Simulation summary

[r2SCAN] MgAuIn in P-62m, neutral Au vacancy (next to 3 In and 6 Mg), 27-atom cell: mean radial shift ⟨Δr⟩ of the defect's first neighbours (negative if inward) = -0.006 Å, maximum atomic displacement in the host lattice = 0.299 Å
[PBEsol] orthorhombic Co7Ti2 in Fmmm, No. 69: magnetic moment per atom = 0.82 μB/atom
[r²SCAN+rVV10] hexagonal AlTi4C3 in P63/mmc, No. 194: density of states within about 0.4 eV of the Fermi energy = 0.264 states/eV per atom
[HSEsol] Ni2V4P3, (010)-oriented film, t_film ≈ 10 Å, surface ∥ parent {10-10}_hex, Ta replacing the outermost V: density of states within about 0.2 eV of the Fermi energy = 0.464 states/eV per atom
[HSE06] orthorhombic Ga2In2PAs3 in Amm2, No. 38, point defect Al_In, on 1 of 8 sublattice sites: calculated largest spacing between adjacent energy levels near the Fermi level = 0.977 eV, calculated E_gap (HOMO-LUMO) = 0.977 eV
[SOGGA11] monoclinic SnCu4Ni2Sb7 in Pm, No. 6 (remark: doubtful: it includes the strain energy of another functional's geometry): energy of mixing ΔE_mix (reference states: NiCu2Sn4 and NiCu2Sb4, both in space group R-3m) = 47.29 meV/atom
[HSE06] monoclinic Ag3TeS3 in P21/m, No. 11, (001) slab, 8.1 Å thin film (remark: doubtful: it includes the strain energy of another functional's geometry): surface energy σ = 0.25 J/m²
[PBEsol] tetragonal Sn2Ru in I4/mcm, No. 140, point defect Cd_Ru, on 1 of 8 sublattice sites: substitutional energy = 0.41 eV
[SevenNet-l3i5 (machine-learned potential)] trigonal VMoW2Te8 in P3m1, No. 156, point defect Sb_Te (site 3 of 8), on 1 of 24 sublattice sites (remark: doubtful: it includes the strain energy of another functional's geometry): substitutional energy = 0.82 eV
[SCAN] AgBr3 in R-3m, (11-20) surface, 8.4 Å film (remark: doubtful: it includes the strain energy of another functional's geometry): surface energy σ = 0.09 J/m²
[r2SCAN] orthorhombic ordered GaP0.6Sb0.4 in Imm2, No. 44: ΔE_f = -0.36 eV per atom
[PBEsol] rutile GeO2 in P42/mnm, Ni substituting for Ge, 1 in 16: substitutional energy = 3.53 eV
[PET-OMat-S (machine-learned potential)] orthorhombic GaNi2La2 in Cmmm, No. 65, (110) slab, 11.3 Å thin film: surface energy σ = 0.95 J/m²
[r2SCAN] tetragonal PdBa2O2F2 in I4/mmm, No. 139, point defect K_Ba, on 1 of 10 sublattice sites: lattice constant a = 4.127 Å, unit cell dimension c = 14.16 Å, average nearest-neighbor distance at the 8-coordinate dopant site = 2.826 Å, ΔV/V (per-atom volumes) = -0.503 %
[AM05] tetragonal Ca2RbKAs2 in P4mm, No. 99: hole effective mass (harmonic mean over directions) = 1.067 m0
[LDA] tetragonal NiIrBaSi2 in I-4m2, No. 119: calculated bandgap = 0.00 eV
[r2SCAN] rhombohedral SnGeSeTe in R3m, No. 160, (11-20) slab, 8.4 Å thin film: E_vac − E_VBM = 4.95 eV
[PBEsol] Ti2TaIr, (110) film, about 9 Å thick, with Ni for the outermost Ir: calculated bandgap = 0.00 eV
[LDA] monoclinic NbTiSi4 in C2/m, No. 12, (001) slab, 14.3 Å thin film: E_vac − E_F = 4.47 eV
[PBEsol] rhombohedral In2NbTa2Se6 in R32, No. 155: min. optical phonon freq. at Γ (imag. as negative) = 30.22 1/cm
[PBEsol] trigonal Au3NiKC6N6 in P312, No. 149 (remark: doubtful: it relaxed to a cell whose proportions differ from the given one's by over 8%): maximum site-projected spin moment = 1.569 Bohr magnetons
[MEAM (force field)] triclinic Cu13Ni2 in P-1, No. 2, (010) slab, 10.7 Å thin film: surface energy σ = 1.45 J/m²
[HSE12s] orthorhombic In7Ag4Au in Amm2, No. 38, neutral point defect V_In (6-fold site), calculated in a cell of 24 atoms: density of states within about 0.4 eV of the Fermi energy = 0.334 states/eV per atom
[HISS+SOC] orthorhombic Nb3N in Pnma, No. 62, (100) slab, 8.2 Å thin film: E_vac − E_F = 3.58 eV